Simulation summary

## HfSnPtS$_{6}$, Sb$_{Pt}$ in a sheet, 1 out of 4
LDA results
remark: doubtful: it includes the strain energy of another functional's geometry
energy of substitution: 0.82 eV

## HfWSi (Pnma), Nb$_{Hf}$, 1 out of 8
PBEsol results
energy of substitution: 0.71 eV

## Al$_{2}$TiO$_{5}$ (dialuminium titanium pentaoxide) (Cmc2$_{1}$), Zn$_{Al}$ (site 1 of 2), 1 out of 12
HSE06 results
remark: doubtful: it includes the strain energy of another functional's geometry
energy of substitution: 6.78 eV

## KInCl$_{3}$ (R3), Cd$_{In}$ (site 1 of 2), 1 out of 8
SCAN+rVV10 results
remark: doubtful: it includes the strain energy of another functional's geometry
energy of substitution: 0.83 eV

## Mg$_{3}$CdSe$_{4}$ (P-43m), Sb$_{Se}$, 1 out of 16
r2SCAN+rVV10 results
energy of substitution: 3.42 eV

## ScInS$_{2}$ (R-3m), Pb$_{In}$, 1 out of 7
r2SCAN results
energy of substitution: 0.60 eV

## TaCr2 (Fd-3m), Mg substituting for Ta, 1 in 8
HSE06 results
energy of substitution: 1.33 eV

## EuAl3B4O12 (R32), F substituting for O (site 2 of 3), 1 in 24
SevenNet-l3i5 (machine-learned potential) results
energy of substitution: -0.81 eV

## LaYRh2Ge4 (C2/m), Si substituting for Ge (site 2 of 3), 1 in 16
PBEsol results
energy of substitution: -0.03 eV

## NbRu$_{3}$Si$_{2}$ (P4/mmm), Ta$_{Nb}$, 1 out of 4
PBEsol results
energy of substitution: -0.13 eV

## SrPd$_{4}$In (F-43m), Co$_{Pd}$, 1 out of 16
PET-OMat-S (machine-learned potential) results
energy of substitution: 1.10 eV

## Zn2SiO4 (I-42d), As substituting for Si, 1 in 6
r2SCAN results
energy of substitution: 6.69 eV

## B11 TiAu (P4/nmm), Mg substituting for Ti, 1 in 16
PBEsol results
energy of substitution: 0.82 eV

## NaNbO3 (R3c), Hg substituting for Na, 1 in 8
HSE06 results
remark: doubtful: it includes the strain energy of another functional's geometry
energy of substitution: 4.69 eV

## YRh$_{2}$Ga$_{2}$ (Cmme), Al$_{Ga}$ (4-fold site), 1 out of 12
PBEsol results
energy of substitution: -0.24 eV

## Sc$_{4}$CS$_{3}$ (I4/mmm), Cl$_{S}$ (site 2 of 2), 1 out of 12
HSE06 results
energy of substitution: 1.81 eV